Simulation summary

| Crystal | Space group | System | Method | Result |
|---|---|---|---|---|
| CuNbO3 | C2/m | (001)-plane biaxial strain: -1% | MACE-MPA-0+D3(BJ) (machine-learned potential) | E_strain 0.922 meV/atom; mean in-plane stress (negative in compression) -1.106 GPa |
| ordered Sr0.75Ca0.25O | Pm-3m | +0.5% [001] uniaxial strain | DFT (r2SCAN) | calculated smallest direct gap 3.772 eV |